r2SCAN+rVV10 run on Cd4Te3S [Pmn21], self-trapped hole (remark: no self-trapped carrier was found) finished: EST = 0.00 eV
r2SCAN run on monoclinic Cu2MgSiSeS3 [No. 8], (11-2) face, outermost layer Cu, subsurface S and, on the other side, outermost layer Se, subsurface Si finished: average surface energy = 0.59 J/m², surface LUMO depth below the bulk conduction band minimum = 0.65 eV, tensile surface stress averaged over both faces and all in-plane directions = 0.3 N/m
r2SCAN with HSE06 band edges run on orthorhombic BeSeO3·H2O [No. 19], oxygen-site sulfur, Wyck. 4a, frac. coords. 0.21 0.83 0.88 finished: charge-state transition level (0/+) referenced to the VBM = 1.45 eV, charge-state transition level (0/+) under the CBM = 5.13 eV, charge-state transition level (−/0) referenced to the VBM = 5.20 eV, charge-state transition level (−/0) under the CBM = 1.38 eV, charge-state transition level (2−/−) referenced to the VBM = 5.71 eV, charge-state transition level (2−/−) under the CBM = 0.87 eV
r2SCAN run on ErCoC2 [Amm2] (remark: 4f levels left out) finished: calculated band-gap energy = 0.00 eV